{"formula": "pristine TiN(100)", "case": "surface Ti atom (bonded to 5 N, and to C of the adsorbate; level with the adsorbate-free surface's top heavy atom; one of 2 alike) beside reacted NiCp2 (split into C5H5Ni (on N) and C5H5 (on Ti)), θ = 0.86 nm⁻²", "xc": "r2SCAN ΔSCF on r2SCAN+rVV10 geometries", "remark": "its lab check passed, but had no case like this; its calibration, in a metal, may not carry over; other products may be lower", "Ti 2p3/2 core-level binding energy (CLBE, Fermi-level reference, aligned to one measured peak) [eV]": 454.95}
{"formula": "pristine (001) facet of C54-type TiSi2", "case": "surface Ti atom (bonded to 8 Si, and to Si and Br of the adsorbate; level with the adsorbate-free surface's top heavy atom; one of 2 alike) beside reacted SiBr4 (split into Br2Si (on Si and Ti) and 2 × Br (on Ti)), θ = 0.64 nm⁻²", "xc": "PBEsol ΔSCF on r2SCAN+rVV10 geometries", "remark": "its lab check passed, but had no case like this; the thin slab distorts; the surface is metastable, as it has a lower form; its calibration, in a metal, may not carry over; other products may be lower", "Ti 2p3/2 core-level binding energy (CLBE, Fermi-level reference, aligned to one measured peak) [eV]": 453.77}
{"formula": "bare (101) surface of anatase TiO2", "case": "surface Ti atom (bonded to 5 O, and to Cl of the adsorbate; 0.8 Å below the adsorbate-free surface's top heavy atom) beside reacted SiH2Cl2 (split into ClH2Si (on O and Ti) and Cl (on Ti)), θ = 0.86 nm⁻²", "xc": "HSE06 ΔSCF on r2SCAN+rVV10 geometries", "remark": "its lab check passed, but had no case like this; its calibration, in a metal, may not carry over; other products may be lower; less sure for a transition metal in a compound", "Ti 2p3/2 BE (vs. E_vac of the adsorbate-free surface, one-point calibration to experiment) [eV]": 463.54}